DFT results

Compound & Space group & System & Functional & Remark & Result \\
\hline
wurtzite GaN & P6$_{3}$mc, No. 186 & Al$_\text{Ga}$-F$_\text{i}$ & r2SCAN meta-GGA & Al_Ga–F_i can rearrange into a lower defect; F_i can rearrange into a lower defect & association energy for Al$_\text{Ga}^{0}$ + F$_\text{i}^{+}$ → (Al$_\text{Ga}$-F$_\text{i}$)$^{+}$ (isolated defects minus complex) 0.29 eV; association energy for Al$_\text{Ga}^{0}$ + F$_\text{i}^{-}$ → (Al$_\text{Ga}$-F$_\text{i}$)$^{-}$ (isolated defects minus complex) 0.32 eV \\
alpha-Al$_{2}$O$_{3}$ & R$\bar{3}$c, No. 167 & Ga$_\text{Al}$-V$_\text{Al}$ & HSE06 hybrid DFT & Ga_Al–v_Al can rearrange into a lower defect; v_Al can rearrange into a lower defect & association energy for Ga$_\text{Al}^{0}$ + V$_\text{Al}^{0}$ → (Ga$_\text{Al}$-V$_\text{Al}$)$^{0}$ (isolated defects minus complex) 0.04 eV \\
monoclinic HfO2 & P21/c & Ba on Hf's site next to interstitial F & PBE0 & Ba_Hf–F_i can rearrange into a lower defect; the host may rearrange around Ba_Hf(0); the host may rearrange around F_i(0); F_i can rearrange into a lower defect & association energy for Ba$_\text{Hf}^{0}$ + F$_\text{i}^{0}$ → (Ba$_\text{Hf}$-F$_\text{i}$)$^{0}$ (isolated defects minus complex) 1.50 eV \\
bromellite (BeO) & - & H$_\text{i}$-H$_\text{i}$ & HSE06 hybrid DFT & - & association energy for H$_\text{i}^{+}$ + H$_\text{i}^{+}$ → (H$_\text{i}$-H$_\text{i}$)$^{2+}$ (isolated defects minus complex) -0.53 eV; association energy for H$_\text{i}^{-}$ + H$_\text{i}^{+}$ → (H$_\text{i}$-H$_\text{i}$)$^{0}$ (isolated defects minus complex) 2.51 eV; association energy for H$_\text{i}^{-}$ + H$_\text{i}^{-}$ → (H$_\text{i}$-H$_\text{i}$)$^{2-}$ (isolated defects minus complex) -0.30 eV \\
2H-MoS$_{2}$ & P6$_{3}$/mmc, No. 194 & N$_\text{S}$-O$_\text{S}$ & HSE06 hybrid DFT & - & association energy for Fermi energy at mid-gap (isolated defects minus complex) 0.13 eV; association energy for Fermi energy at the conduction band edge (isolated defects minus complex) 0.13 eV \\
alpha-quartz SiO$_{2}$ & - & B$_\text{Si}$-Mg$_\text{Si}$ & PBE0 & B_Si–Mg_Si(-3) may not be converged & association energy for B$_\text{Si}^{-}$ + Mg$_\text{Si}^{2-}$ → (B$_\text{Si}$-Mg$_\text{Si}$)$^{3-}$ (isolated defects minus complex) -1.86 eV \\
HfZrO4 & Pc & La on Hf's site next to Sr on Hf's site, an ordered alloy & PBE0 & the host may rearrange around La_Hf–Sr_Hf(+2); the host may rearrange around La_Hf(+1); the host may rearrange around Sr_Hf(+1) & association energy for La$_\text{Hf}^{+}$ + Sr$_\text{Hf}^{+}$ → (La$_\text{Hf}$-Sr$_\text{Hf}$)$^{2+}$ (isolated defects minus complex) 0.04 eV \\
baddeleyite (ZrO$_{2}$) & - & V$_\text{O}$-V$_\text{Zr}$ & HSE06 hybrid DFT & the host may rearrange around v_O–v_Zr(+2); a lower state of v_O–v_Zr(+2) may be missing; the host may rearrange around v_Zr(0); v_Zr can rearrange into a lower defect & association energy for V$_\text{O}^{2+}$ + V$_\text{Zr}^{0}$ → (V$_\text{O}$-V$_\text{Zr}$)$^{2+}$ (isolated defects minus complex) 0.85 eV \\
BN & F$\bar{4}$3m, No. 216 & Be$_\text{B}$-O$_\text{N}$ & HSE06 hybrid DFT & - & association energy for Be$_\text{B}^{-}$ + O$_\text{N}^{+}$ → (Be$_\text{B}$-O$_\text{N}$)$^{0}$ (isolated defects minus complex) 1.54 eV \\
InGaZnO$_{4}$ (indium gallium zinc oxide) & P2/m, No. 10 & F$_\text{O}$-Hf$_\text{In}$, ordered alloy phase & HSE06 hybrid DFT & - & association energy for F$_\text{O}^{+}$ + Hf$_\text{In}^{+}$ → (F$_\text{O}$-Hf$_\text{In}$)$^{2+}$ (isolated defects minus complex) -0.13 eV \\
zincblende InP & F$\bar{4}$3m, No. 216 & Be$_\text{In}$-Cd$_\text{In}$ & HSE06 hybrid DFT & the host may rearrange around Be_In–Cd_In(0) & association energy for Be$_\text{In}^{-}$ + Cd$_\text{In}^{-}$ + 2 h⁺ → (Be$_\text{In}$-Cd$_\text{In}$)$^{0}$ (isolated defects minus complex) 0.49 eV \\
3C-SiC & F-43m & N on C's site next to N on C's site & HSE06 hybrid DFT & - & association energy for N$_\text{C}^{+}$ + N$_\text{C}^{+}$ → (N$_\text{C}$-N$_\text{C}$)$^{2+}$ (isolated defects minus complex) -0.48 eV \\
CuAu-I ordered InGaAs2 & P-4m2 & S on As's site next to a vacancy of In, an ordered alloy & HSE06 hybrid DFT & v_In can rearrange into a lower defect & association energy for Fermi energy at the valence band edge (isolated defects minus complex) 0.66 eV; association energy for Fermi energy at mid-gap (isolated defects minus complex) 0.89 eV; association energy for Fermi energy at the conduction band edge (isolated defects minus complex) 1.18 eV; association energy for neutral pair from neutral constituents (isolated defects minus complex) 1.28 eV \\
MgO (magnesium oxide) & Fm$\bar{3}$m, No. 225 & B$_\text{Mg}$-N$_\text{O}$ & r2SCAN meta-GGA & B_Mg–N_O(+4) has rearranged away from the named sites; B_Mg–N_O(+4) may not be converged & association energy for B$_\text{Mg}^{+}$ + N$_\text{O}^{3+}$ → (B$_\text{Mg}$-N$_\text{O}$)$^{4+}$ (isolated defects minus complex) 3.39 eV \\
zinc-blende SiGe & F-43m & B on Si's site next to Ga on Si's site, an ordered alloy & HSE06 hybrid DFT & B_Si–Ga_Si(-2) can rearrange into a lower defect; B_Si(-1) can rearrange into a lower defect & association energy for Fermi energy at the valence band edge (isolated defects minus complex) -0.27 eV; association energy for Fermi energy at mid-gap (isolated defects minus complex) -0.27 eV; association energy for Fermi energy at the conduction band edge (isolated defects minus complex) -0.27 eV; association energy for neutral pair from neutral constituents (isolated defects minus complex) -0.27 eV \\
diamond cubic Si & - & Se$_\text{Si}$-Te$_\text{Si}$ & HSE06 hybrid DFT & - & association energy for Se$_\text{Si}^{+}$ + Te$_\text{Si}^{+}$ → (Se$_\text{Si}$-Te$_\text{Si}$)$^{2+}$ (isolated defects minus complex) 1.46 eV; association energy for Se$_\text{Si}^{0}$ + Te$_\text{Si}^{+}$ → (Se$_\text{Si}$-Te$_\text{Si}$)$^{+}$ (isolated defects minus complex) 1.59 eV; association energy for Se$_\text{Si}^{0}$ + Te$_\text{Si}^{0}$ → (Se$_\text{Si}$-Te$_\text{Si}$)$^{0}$ (isolated defects minus complex) 1.57 eV \\
sinoite (Si$_{2}$N$_{2}$O) & - & O$_\text{N}$-V$_\text{Si}$ & r2SCAN meta-GGA & O_N–v_Si can rearrange into a lower defect; the host may rearrange around v_Si(-2); v_Si can rearrange into a lower defect & association energy for O$_\text{N}^{+}$ + V$_\text{Si}^{2-}$ → (O$_\text{N}$-V$_\text{Si}$)$^{-}$ (isolated defects minus complex) 3.63 eV \\
diamond-cubic Ge & Fd$\bar{3}$m, No. 227 & As$_\text{Ge}$-Sb$_\text{Ge}$ & HSE06 hybrid DFT & - & association energy for Fermi energy at the valence band edge (isolated defects minus complex) -0.42 eV; association energy for Fermi energy at mid-gap (isolated defects minus complex) -0.42 eV; association energy for Fermi energy at the conduction band edge (isolated defects minus complex) 0.16 eV; association energy for neutral pair from neutral constituents (isolated defects minus complex) 0.16 eV \\
cubic GaAs & - & O$_\text{As}$-V$_\text{As}$ & HSE06 hybrid DFT & the host may rearrange around O_As–v_As(0); O_As–v_As can rearrange into a lower defect; v_As can rearrange into a lower defect & association energy for O$_\text{As}^{+}$ + V$_\text{As}^{-}$ → (O$_\text{As}$-V$_\text{As}$)$^{0}$ (isolated defects minus complex) 1.12 eV \\
B4 ZnO & - & V$_\text{O}$-V$_\text{O}$ & r2SCAN meta-GGA & v_O–v_O(+4) may not be converged & association energy for V$_\text{O}^{2+}$ + V$_\text{O}^{2+}$ → (V$_\text{O}$-V$_\text{O}$)$^{4+}$ (isolated defects minus complex) -1.45 eV \\
wurtzite AlN & P63mc & O on N's site next to a vacancy of N & HSE06 hybrid DFT & - & association energy for O$_\text{N}^{+}$ + V$_\text{N}^{+}$ → (O$_\text{N}$-V$_\text{N}$)$^{2+}$ (isolated defects minus complex) -0.53 eV; association energy for O$_\text{N}^{+}$ + V$_\text{N}^{0}$ → (O$_\text{N}$-V$_\text{N}$)$^{+}$ (isolated defects minus complex) 0.23 eV; association energy for O$_\text{N}^{+}$ + V$_\text{N}^{-}$ → (O$_\text{N}$-V$_\text{N}$)$^{0}$ (isolated defects minus complex) 1.10 eV; association energy for O$_\text{N}^{0}$ + V$_\text{N}^{-}$ → (O$_\text{N}$-V$_\text{N}$)$^{-}$ (isolated defects minus complex) 1.72 eV; association energy for O$_\text{N}^{-}$ + V$_\text{N}^{-}$ → (O$_\text{N}$-V$_\text{N}$)$^{2-}$ (isolated defects minus complex) 1.52 eV \\
bixbyite In2O3 & Ia-3 & Ga on In's site next to a vacancy of In & HSE06 hybrid DFT & the host may rearrange around Ga_In–v_In(+1); the host may rearrange around v_In(+1) & association energy for Ga$_\text{In}^{0}$ + V$_\text{In}^{+}$ → (Ga$_\text{In}$-V$_\text{In}$)$^{+}$ (isolated defects minus complex) 0.42 eV \\
hexagonal La$_{2}$O$_{3}$ & P$\bar{3}$m1, No. 164 & Sr$_\text{La}$-V$_\text{La}$ & HSE06 hybrid DFT & the host may rearrange around Sr_La–v_La(0); the host may rearrange around v_La(0) & association energy for Sr$_\text{La}^{0}$ + V$_\text{La}^{0}$ → (Sr$_\text{La}$-V$_\text{La}$)$^{0}$ (isolated defects minus complex) 1.20 eV \\
beta-Ga$_{2}$O$_{3}$ & C2/m, No. 12 & S$_\text{O}$-Sn$_\text{Ga}$ & r2SCAN meta-GGA & - & association energy for S$_\text{O}^{2+}$ + Sn$_\text{Ga}^{+}$ → (S$_\text{O}$-Sn$_\text{Ga}$)$^{3+}$ (isolated defects minus complex) -0.97 eV; association energy for S$_\text{O}^{0}$ + Sn$_\text{Ga}^{+}$ → (S$_\text{O}$-Sn$_\text{Ga}$)$^{+}$ (isolated defects minus complex) -0.19 eV \\
quartz-type GeO$_{2}$ & - & N$_\text{O}$-Si$_\text{Ge}$ & PBE0 & - & association energy for N$_\text{O}^{+}$ + Si$_\text{Ge}^{0}$ → (N$_\text{O}$-Si$_\text{Ge}$)$^{+}$ (isolated defects minus complex) -0.13 eV; association energy for N$_\text{O}^{0}$ + Si$_\text{Ge}^{0}$ → (N$_\text{O}$-Si$_\text{Ge}$)$^{0}$ (isolated defects minus complex) -0.29 eV; association energy for N$_\text{O}^{-}$ + Si$_\text{Ge}^{0}$ → (N$_\text{O}$-Si$_\text{Ge}$)$^{-}$ (isolated defects minus complex) -0.41 eV \\